compound, symmetry, case, functional, remark, result
diamond cubic Si, Fd-3m, "B on Si's site next to N on Si's site, charge -1, spin 1/2, about C3v symmetry, nucleus: Si with 4 Si at 2.36 to 2.38 Å, 3.78 Å from the atom with the most spin, mean of 6 alike", DFT-HSE06, sensitive to the k-mesh, site spin magnetisation (Voronoi-cell integration) 0.011 electrons; site-projected net spin of s character (PAW sphere) 0.001 electrons; p contribution to the site's PAW-sphere spin magnetisation 0.003 electrons
4H-carborundum, -, "vacancy–Ti defect pair (V_Si–Ti_Si), 4H polytype, charge -3, spin 1/2, on the hexagonal site of Si and the quasi-cubic site of Si, about C1 symmetry, nucleus: C with 3 Si at 1.80 to 1.82 Å, 3.37 Å from the atom with the most spin", DD-PBE0 on HSE06 geometries, -, site spin magnetisation (Voronoi-cell integration) 0.071 electrons
monoclinic hafnium dioxide, -, "substitutional C impurity at the O site, charge +1, spin 1/2, on the O site with 3 Hf at a mean 2.08 Å, about C1 symmetry, nucleus: Hf with 7 O at 2.04 to 2.24 Å, 3.14 Å from the atom with the most spin", PBEsol on HSE06 geometries, -, site spin magnetisation (Voronoi-cell integration) 0.012 electrons
α-quartz SiO2, P3221, "B on Si's site next to B on Si's site, charge -1, spin 1/2, about C1 symmetry, nucleus: Si with 4 O at 1.60 to 1.63 Å, 3.81 Å from the atom with the most spin", r²SCAN on HSE06 geometries, -, site spin magnetisation (Voronoi-cell integration) 0.002 electrons